DFT results

## Fe7Co2Al3 (#12)
LDA results
remark: doubtful: it includes the strain energy of another functional's geometry
relative energy vs. the Immm ordering with 67% heteroatomic pairs: -80.50 meV/atom